Computed values

Compound  Symmetry  Functional  Remark  Mixing enthalpy with respect to Pmn21 CaBi2O6 and Pmn21 CdBi2O6 [meV atom⁻¹]
monoclinic Bi4CdCaO12  Pm  PBEsol  doubtful: the cell and its end members may not have kept one structure  -0.137